[r²SCAN with semicore states] a-In–Ga–Zn–O with cation ratio In:Ga:Zn = 1:1:4, O atom (bonded to 2 In and 2 Zn at 1.92 to 2.20 Å), undefected host, quenched structure no. 6 (remark: such values missed their lab check; a learned potential made the glass): quadrupole coupling C_Q of ¹⁷O = 1.21 MHz
[r²SCAN] calcium fluoride [Fm-3m], O–F defect pair (O_F–F_i), charge -1, C3v symmetry, atom: the defect's F, with 1 O, 4 Ca and 7 F as neighbours: on-site force constant (stiffest axis, with all other atoms held) = 5.97 eV/Å², on-site force constant (middle axis, with all other atoms held) = 5.90 eV/Å², on-site force constant (softest axis, with all other atoms held) = 5.81 eV/Å²
[PBEsol ΔSCF on r²SCAN geometries] HZO [Pc], Sc–Sc defect pair (Sc_Hf–Sc_Hf), polar orthorhombic phase, Hf and Zr in alternate (001) planes, charge 0, atom: Sc with 7 O at 2.10 to 2.37 Å, part of the defect (remark: such values missed their lab check, which had only other elements): core-level Sc 2p binding-energy shift (relative to Sc on Hf's site at charge -1) = 0.19 eV
[RPBE//rev-vdW-DF2] C2H5 on PF3/Ir(111) at a precoverage of 2.9 PF3/nm², 1.03 nm² surface supercell (remark: the same calculation in rev-vdW-DF2 missed its lab check on clean surfaces): formation energy (against CH4(g) and H2(g)) = 1.65 eV, change in adsorption energy from the clean surface (positive if weaker) = 0.07 eV